Simulation summary

* B<sub>0.6</sub>N<sub>0.4</sub>:H glass (5 at.% H, 3.420 g/cc): r2SCAN+rVV10 (remark: a learned potential made the glass; the glass is under strong stress) clamped-ion relative permittivity 6.80, ε<sub>static</sub> 10.7
* BN glass (atomic ratio B:N = 60:40, 2.518 g/cc): r2SCAN+rVV10 (remark: a learned potential made the glass) clamped-ion relative permittivity 6.29, ε<sub>static</sub> 9.84
* ZnAlInO<sub>x</sub> glass (Zn:Al:In = 80:15:5): r2SCAN+rVV10 (remark: a learned potential made the glass) clamped-ion relative permittivity 3.93, ε<sub>static</sub> 12.1
* SiAlPO<sub>x</sub> glass (Si:Al:P = 51:38:11): r2SCAN+rVV10 (remark: a learned potential made the glass) clamped-ion relative permittivity 2.35, ε<sub>static</sub> 5.04
* amorphous Zn56Ga29Zr15 oxide: r2SCAN+rVV10 (remark: a learned potential made the glass) clamped-ion relative permittivity 4.00, ε<sub>static</sub> 14.5
* ZrHfYTiO<sub>x</sub> glass (Zr:Hf:Y:Ti = 47:29:19:5): r2SCAN+rVV10 (remark: a learned potential made the glass) clamped-ion relative permittivity 4.51, ε<sub>static</sub> 24.3
* Ge–Si–Se glass (39 at.% Ge, 17 at.% Si and 44 at.% Se): r2SCAN+rVV10 (remark: a learned potential made the glass) clamped-ion relative permittivity 9.57, ε<sub>static</sub> 14.2
* HfTaBaO<sub>x</sub> glass (Hf:Ta:Ba = 40:35:25): r2SCAN+rVV10 (remark: a learned potential made the glass) clamped-ion relative permittivity 3.88, ε<sub>static</sub> 16.5
* Sb–Te–Se glass (36 at.% Sb, 39 at.% Te and 25 at.% Se): r2SCAN+rVV10 (remark: a learned potential made the glass) clamped-ion relative permittivity 17.0, ε<sub>static</sub> 53.0
* AlBaHfO<sub>x</sub> glass (Al:Ba:Hf = 46:38:16): r2SCAN+rVV10 (remark: a learned potential made the glass) clamped-ion relative permittivity 3.16, ε<sub>static</sub> 12.6
* amorphous Si60Sr40 oxide: r2SCAN+rVV10 (remark: a learned potential made the glass) clamped-ion relative permittivity 2.62, ε<sub>static</sub> 8.77
* amorphous Si72P28 oxide: r2SCAN+rVV10 (remark: a learned potential made the glass) clamped-ion relative permittivity 2.23, ε<sub>static</sub> 4.26
* Si-B-O-N glass (cation ratio Si:B = 61:39, N/(N+O) = 0.23): r2SCAN+rVV10 (remark: a learned potential made the glass) clamped-ion relative permittivity 2.43, ε<sub>static</sub> 4.23
* AlTiLaO<sub>x</sub> glass (Al:Ti:La = 65:19:16): r2SCAN+rVV10 (remark: a learned potential made the glass) clamped-ion relative permittivity 3.47, ε<sub>static</sub> 13.5
* SiLiO<sub>x</sub> glass (Si:Li = 79:21): r2SCAN+rVV10 (remark: a learned potential made the glass) clamped-ion relative permittivity 2.24, ε<sub>static</sub> 4.93
* NbTeO<sub>x</sub> glass (Nb:Te = 11:89): r2SCAN+rVV10 (remark: a learned potential made the glass) clamped-ion relative permittivity 4.67, ε<sub>static</sub> 25.6